First-principles data

At the DFT (r2SCAN) level, SrCa2Sc6O12 (P-3) shows a r2SCAN electronic dielectric constant of 4.20.
According to DFT (r2SCAN), Hf6CN2 (P-31m) has a net magnetic moment μ of 0.1 μB per atom.